DFT-PBEsol gives La3Bi6Sb2As in C2/m an average nearest-neighbor distance around Sb (CN = 12) of 3.454 Å and an average nearest-neighbor distance around As (CN = 12) of 3.408 Å.